formula & symmetry & method & remark & top optical phonon [cm⁻¹] \\
\hline
AgCuS4SnZn & I-4 & DFT-LDA & without LO-TO splitting & 336 \\
SrTe & P63/mmc & DFT (PBEsol) & without LO-TO splitting & 164 \\